{"compound": "FeNiPt2", "space_group": "Cmmm, orthorhombic", "system": "+2% biaxial strain in the (001) plane", "method": "r2SCAN", "magnetic moment per atom [μ_B/atom]": 0.00}
{"compound": "CoIrAgCu", "space_group": "P3m1", "system": "on the lattice of RuIrAgCu", "method": "PBE", "remark": "doubtful", "magnetic moment per atom [μ_B/atom]": 0.61}
{"compound": "InNi3", "space_group": "I4/mmm", "system": "on the lattice of TaNi3", "method": "PBE", "magnetic moment per atom [μ_B/atom]": 0.00}
{"compound": "Re2Se3Te", "space_group": "P3m1, trigonal", "method": "PBE", "magnetic moment per atom [μ_B/atom]": 0.07}
{"compound": "barium monoferrite (BaFe2S4)", "system": "+2.4% biaxial strain in the (001) plane", "method": "PBE", "magnetic moment per atom [μ_B/atom]": 0.00}
{"compound": "Al2Cr2O7Rb2", "space_group": "P-3m1, trigonal", "method": "r2SCAN", "magnetic moment per atom [μ_B/atom]": 0.00}
{"compound": "F8Li2Mn3", "space_group": "R-3m, rhombohedral", "method": "LDA+U", "magnetic moment per atom [μ_B/atom]": 1.15}
{"compound": "O6RuSr2Ti", "space_group": "P4/mmm, tetragonal", "method": "LDA (VWN)", "remark": "doubtful", "magnetic moment per atom [μ_B/atom]": 0.03}
{"compound": "BrGd5O10Sb2", "space_group": "C2/m, monoclinic", "method": "PBE+U", "magnetic moment per atom [μ_B/atom]": 0.39}
{"compound": "CuFe5Se6", "space_group": "P-3m1, trigonal", "system": "-1% uniaxial strain along [11-20]", "method": "PBEsol", "magnetic moment per atom [μ_B/atom]": 0.37}
{"compound": "cubic perovskite F3MnRb", "system": "+3% uniaxial strain along [110], other dimensions held", "method": "LDA", "magnetic moment per atom [μ_B/atom]": 0.00}
{"compound": "MoFeB2", "space_group": "Pmc21", "system": "on the lattice of CrFeB2", "method": "PBEsol", "magnetic moment per atom [μ_B/atom]": 0.29}